Calculated properties

Calculations on MoCl5 adsorbed on a full inhibitor layer of bis(dimethylamino)dimethylsilane (bound by SiMe2(NMe2)2 + H* → SiC4H12N* + C2H7N; 1.7 per nm²), less one molecule per cell, on amorphous HfO2 with 6.7 OH per nm² (1.19 nm² cell) with transition-state theory on rev-vdW-DF2//r2SCAN+rVV10 (remark: not checked against measurements; its electronic state is in doubt; one patch of a glass that a learned potential made; with estimated vibrations) yield a log10(k_des/s⁻¹) for molecular desorption at 250 °C of 12.5.